We ran WC on Cu$_{3}$Ni$_{2}$Mg (space group P6/mmm, no. 191) (remark: doubtful: it includes the strain energy of another functional's geometry) and found that its formation enthalpy is 0.0 eV/atom.
When Mo$_{2}$V$_{3}$ (space group R$\bar{3}$m, no. 166) (at 6 GPa) is calculated with DFT-r2SCAN, the a-axis lattice constant is 4.206 angstrom, the lattice constant c is 13.47 angstrom, the crystal density is 8.318 g/cm3, the mean NN distance is 2.575 angstrom, the minimum distance from V to its nearest neighbors is 2.570 angstrom and the distance from vanadium to the furthest atom in its first coordination sphere is 3.025 angstrom.
We ran SevenNet-l3i5 (machine-learned potential) on AlTa$_{3}$ (space group Cmcm, no. 63) and found that its volume per atom is 18 Å^3/atom.
We ran DFT-r2SCAN on Pt$_{8}$Ru$_{3}$Fe (space group C2/m, no. 12) (remark: not the ground state; doubtful) and found that its electronic density of states near the Fermi level (within about 0.4 eV) is 0.963 states/eV per atom and its enthalpy of mixing ΔH$_{mix}$ from the I4/mmm end members RuPt$_{2}$ and FePt$_{2}$ is -9.625 meV atom⁻¹.
When InBrI$_{2}$ (space group Cm, no. 8) is calculated with RS-DDH, the calculated energy band gap is 3.6 eV.
We ran AM05 on CdInGaTe2S2 (space group P1) and found that its m$_{h}$* (harmonic average over directions) is 0.267 m₀.
When ordered PbS$_{0.2}$Te$_{0.8}$ (space group R3m, no. 160) is calculated with vdW-DF-cx, the electron effective mass is 0.35 m₀.
We ran DFT-PBEsol on AlIrCoTi (space group Pmmm, no. 47) and found that its electronic density of states near the Fermi level (within about 0.2 eV) is 0.577 states/eV per atom, its average electron speed at the Fermi level is 3.087 10⁵ m/s, its spin polarization around the Fermi energy is 29.53 %, its modulus of rigidity (Hill average) is 90.15 GPa, its VRH-averaged elastic modulus E is 237.2 GPa and its maximum atom-resolved spin moment is 0.790 Bohr magnetons.
When ordered GaI$_{0.5}$Br$_{0.5}$ (space group C2/m, no. 12) is calculated with r2SCAN+D3(BJ), the m$_{h}$* (harmonic average over directions) is 0.191 m₀, the modulus of rigidity (Hill average) is 7.88 GPa, the VRH-averaged elastic modulus E is 20.10 GPa and the Poisson's ratio (Voigt–Reuss–Hill average) is 0.276.
We ran PET-OMAD-S (machine-learned potential) on BiIn$_{2}$YSeS$_{3}$ (space group Pm, no. 6) and found that its lowest zone-center optical phonon frequency (negative if imaginary) is 27.43 cm⁻¹.
We ran DFT-r2SCAN on lithium peroxide (space group P4$_{2}$/mnm, no. 136) (at 3 GPa) (remark: doubtful: two programs disagree under PBEsol) and found that its lowest zone-center optical phonon frequency (negative if imaginary) is 94.93 cm⁻¹.
We ran PET-MAD-S 1.6 (machine-learned potential) on Rb2O (space group P42/mnm) (remark: without LO-TO splitting) and found that its top zone-centre optical mode is 259 cm⁻¹.
When ordered In$_{0.5}$Ga$_{0.5}$Se$_{0.5}$S$_{0.5}$ (space group Pm, no. 6) is calculated with HISS, the electron effective mass is 0.39 m₀.
We ran DFT-r2SCAN on ordered Zr$_{0.5}$Ti$_{0.5}$N (space group C2/m, no. 12) and found that its crystal density is 6.432 g/cm3, its mean NN distance is 2.186 angstrom and its average distance from Zr to its 6 nearest neighbors is 2.259 angstrom.
We ran DFT-PBEsol on RaAuTeF (space group P4/nmm) (remark: doubtful: the gap is so narrow that the bands may be inverted) and found that its electron effective mass is 0.31 m₀.
We ran DFT-r2SCAN on Bi$_{2}$AsSeS (space group C2/m, no. 12) and found that its volume per atom is 28 Å^3/atom.
We ran DFT-HSE06 on Z phase (CrTaN) (-0.5% biaxial strain in the (100) plane) and found that its volume per atom is 11 Å^3/atom.
We ran DFT (LDA) on Zn$_{4}$SnSe$_{5}$ (space group I$\bar{4}$, no. 82) and found that its formation enthalpy is -0.5 eV/atom.
When Cu$_{3}$AsTe$_{2}$Se$_{2}$ (space group C2, no. 5) (+2% uniaxial strain along [001]) is calculated with DFT-PBEsol, the electronic density of states near the Fermi level (within about 0.2 eV) is 0.368 states/eV per atom, the strain energy is 1.164 meV atom⁻¹ and the uniaxial tensile stress (negative in compression) is 0.800 GPa.
When MgCdHgMnO4 (space group Cm) is calculated with DFT-PBEsol (remark: not the ground state), the total magnetic moment per atom is 0.5 Bohr magnetons per atom.
We ran rigid-ion Morse (force field) on post-perovskite magnesium metagermanate (+2.25% uniaxial strain along [010], other dimensions held) and found that its strain energy is 4.764 meV atom⁻¹ and its uniaxial tensile stress (negative in compression) is 7.082 GPa.
We ran DFT-PBEsol on WNbS$_{4}$ (space group P2/m, no. 10) (remark: doubtful: it includes the strain energy of another functional's geometry) and found that its formation enthalpy is -0.8 eV/atom.
We ran r2SCAN-L on Zr$_{2}$Ta$_{3}$Sc (space group P$\bar{6}$2m, no. 189) and found that its formation enthalpy is 0.2 eV/atom.
We ran DFT-HSE06 on Ni$_{2}$RuY$_{3}$ (space group P4/mmm, no. 123) and found that its calculated energy band gap is 0.0 eV.